Simulation summary

PBEsol predicts that a single Cu adatom on one layer of pseudomorphic Ta on Mo(110) (remark: the same calculation in r2SCAN+rVV10 missed its lab check on metal adatoms; the added element's arrangement is assumed) has an adsorption energy from the free atom (negative if bound) of -3.968 eV.
PBEsol predicts that Mn_1 on W(110) (remark: the same calculation in r2SCAN+rVV10 missed its lab check on metal adatoms) has an adsorption energy from the free atom (negative if bound) of -3.974 eV.
RPBE predicts that a single Mo adatom on Cu(111) with Ir in a quarter of its top layer (remark: the same calculation in r2SCAN+rVV10 missed its lab check on metal adatoms; the adatom is metastable, as it's lower once it enters or rearranges the surface; the added element's arrangement is assumed) has an adsorption energy from the free atom (negative if bound) of -3.095 eV.
RPBE gives a single Co adatom on one layer of pseudomorphic Pd on Ru(0001) (remark: the same calculation in r2SCAN+rVV10 missed its lab check on metal adatoms; the added element's arrangement is assumed) an adsorption energy from the free atom (negative if bound) of -2.503 eV.
r²SCAN+rVV10 predicts that Cu_1 on Co(0001) (remark: this method missed its lab check on metal adatoms) has an adsorption energy from the free atom (negative if bound) of -3.377 eV.
r²SCAN+rVV10 predicts that a single Cu adatom on Ta(110) with Zr in a quarter of its top layer (remark: this method missed its lab check on metal adatoms; the slab's magnetism may be an artefact; the added element's arrangement is assumed) has an adsorption energy from the free atom (negative if bound) of -4.216 eV.
PBEsol gives a single Mn adatom on Al(111) (remark: the same calculation in r2SCAN+rVV10 missed its lab check on metal adatoms) an adsorption energy from the free atom (negative if bound) of -2.514 eV.
PBEsol predicts that a single Ru adatom on one layer of pseudomorphic Ir on Rh(111) (remark: the same calculation in r2SCAN+rVV10 missed its lab check on metal adatoms; functionals disagree on its spin; the added element's arrangement is assumed) has an adsorption energy from the free atom (negative if bound) of -5.696 eV.